Formula & Space group & Case & Functional & Result \\
\hline
Hf₄Au₃AlN₂ & P3̄m1 & - & r2SCAN & mass density 13.87 g/cm3; energy relative to the most stable decomposition products 158 meV per atom; cohesion energy 5.86 eV atom⁻¹; electronic density of states at the Fermi level N(EF) 0.42 per eV per atom \\
MgHfPt₅ & P4/mmm & (001) face & r2SCAN & surface energy 1.24 J/m^2 \\